| Compound | Symmetry | System | Theory | Remark | Result |
|---|---|---|---|---|---|
| zinc-blende InAs | F-43m | substitutional Bi impurity at the As site, with 1 × 10²⁰ cm⁻³ of charge-neutral defects | PBEsol (partly with r2SCAN force constants) + T-matrix and Boltzmann transport | the same calculation in r2SCAN missed its lab check; the host's gap nearly or wholly closes in this functional | mode-averaged phonon scattering rate at 0.5 THz due solely to defect-induced mass disorder 0.12 ns⁻¹; mode-averaged phonon scattering rate at 1 THz due solely to defect-induced mass disorder 8.0 ns⁻¹; mode-averaged phonon scattering rate at 1.5 THz due solely to defect-induced mass disorder 15 ns⁻¹; mode-averaged phonon scattering rate at 2 THz due solely to defect-induced mass disorder 10 ns⁻¹ |
| zinc-blende ZnSe | F-43m | substitutional Sb impurity at the Zn site, defects of charge +1 at 1 × 10²⁰ cm⁻³, no scattering by free electrons or holes | PBEsol (partly with r2SCAN force constants) + T-matrix and Boltzmann transport | the same calculation in r2SCAN missed its lab check on dopants that give free carriers; from a small supercell, whose images affect the defect strongly | mode-averaged phonon scattering rate at 0.5 THz due solely to defect-induced mass disorder 0.016 ns⁻¹; mode-averaged phonon scattering rate at 1 THz due solely to defect-induced mass disorder 0.51 ns⁻¹; mode-averaged phonon scattering rate at 1.5 THz due solely to defect-induced mass disorder 13 ns⁻¹; mode-averaged phonon scattering rate at 2 THz due solely to defect-induced mass disorder 16 ns⁻¹; mode-averaged phonon scattering rate at 3 THz due solely to defect-induced mass disorder 5.6 ns⁻¹ |
| 3C-SiC | - | substitutional F impurity at the C site, net charge +2, 1 unpaired e⁻, 1E20 defects/cc, free-carrier scattering omitted | PBEsol (partly with r2SCAN force constants) + T-matrix and Boltzmann transport | the same calculation in r2SCAN missed its lab check on dopants that give free carriers; leaves out scattering by the defect's spin or reorientation; from a small supercell, whose images affect the defect strongly; rough, as an atom is too loosely held to be harmonic | mode-averaged phonon scattering rate at 2 THz due solely to defect-induced mass disorder 0.0047 ns⁻¹; mode-averaged phonon scattering rate at 3 THz due solely to defect-induced mass disorder 0.025 ns⁻¹; mode-averaged phonon scattering rate at 4 THz due solely to defect-induced mass disorder 0.089 ns⁻¹; mode-averaged phonon scattering rate at 6 THz due solely to defect-induced mass disorder 0.60 ns⁻¹; mode-averaged phonon scattering rate at 8 THz due solely to defect-induced mass disorder 3.0 ns⁻¹; mode-averaged phonon scattering rate at 12 THz due solely to defect-induced mass disorder 2.2 ns⁻¹ |